At the PET-OMAD-S (machine-learned potential) level, Hg$_{3}$ZnSTeSe$_{2}$ [Amm2] shows an atomic volume of 27.6 Å³ per atom. According to HSE06 hybrid DFT, RbK4AuAs2 [R-3m] has a crystallographic density D$_{x}$ of 3.694 g/cc, a mean nearest-neighbor separation of 3.103 Å, an a-axis length of 5.761 Å, a lattice parameter c of 27.62 Å and an average Au-site bond length (2 nearest neighbors) of 2.494 Å. At the GGA-PBEsol level, Co$_{8}$Ag [I4/mmm] shows an atomic volume of 11.3 Å³ per atom. At the HLE16 level, Cs$_{3}$Tl$_{2}$GaO$_{6}$ [C2/m] (+1.5% biaxial strain in the (010) plane, other dimensions held) shows a computed minimum direct band gap of 1.795 eV. At the SevenNet-l3i5 (machine-learned potential) level, Mo3Nb7 [C2/m] shows an isotropic shear modulus μ (Hill approximation) of 26.67 GPa, an isotropic Young's modulus in the Voigt–Reuss–Hill (VRH) scheme of 76.56 GPa, a Hill-averaged Poisson ratio of 0.435, a longitudinal wave speed c$_{L}$ in a polycrystal of 5.124 km/s, a transverse sound velocity v$_{t}$ of the polycrystalline aggregate of 1.734 km/s and a Debye temperature from elastic constants of 225.9 K. At the r2SCAN-L level, BaAg2PbSi [I4mm] shows an atomic volume of 25.5 Å³ per atom. According to r2SCAN meta-GGA, FeIr$_{2}$Rh [I-4m2] has a magnetic moment of 0.91 μB per atom. According to rev-vdW-DF2, ScMn$_{2}$Ga$_{5}$ [I4/mmm] (spins ferromagnetic) has a magnetic moment of 0.54 μB per atom. At the GGA-PBEsol level, K$_{2}$TeI$_{2}$Br$_{2}$ [Pmmn] shows a relative energy vs. Fmmm ordering of 5.552 meV/atom. At the PET-MAD-S 1.6 (machine-learned potential) level, Na2LiGaF6 [Fm-3m] shows a longitudinal wave speed c$_{L}$ in a polycrystal of 5.593 km/s, a transverse sound velocity v$_{t}$ of the polycrystalline aggregate of 3.178 km/s and a Debye temperature from elastic constants of 470.3 K. According to SOGGA11, WO$_{3}$ [P-42$_{1}$m] (remark: doubtful) has a directional harmonic mean hole mass ⟨1/m$_{h}$*⟩⁻¹ of 1.777 m_0. According to MACE-MPA-0 (machine-learned potential), Ga$_{2}$O$_{6}$BrCl [R3m] (remark: doubtful: it relaxed to a cell whose proportions differ from the given one's by over 8%; without LO-TO splitting) has a highest optical phonon frequency at Γ of 898 1/cm.